DFT results

Compound  Space group  Method  Remark  Theoretical band gap Eg [eV]
Sn5SSe2Te2  R-3m, rhombohedral  SOGGA11-X  doubtful  0.8